We ran LDA on SPF₃ (No. 62) (remark: doubtful: it includes the strain energy of another functional's geometry) and found that its formation energy is -0.92 eV per atom. When Hg₃SSe₂ (No. 156) is calculated with PET-OMAD-S+D3(BJ) (machine-learned potential), the formation energy is -0.16 eV per atom. When LiMgSeH (R-3m) is calculated with PET-OMat-S (machine-learned potential), the formation energy is -0.74 eV per atom. When cadmium metaborate (CdB₂O₄) (No. 87) is calculated with RPA@r2SCAN, the formation energy is -2.14 eV per atom.